DFT results

Task: estimate the SCAN result for YInSc4AlN7 (Imm2) (remark: doubtful: it includes the strain energy of another functional's geometry).
Answer: energy of mixing from Y2Sc4AlN7 and In2Sc4AlN7 in the Imm2 structure 8.749 meV/atom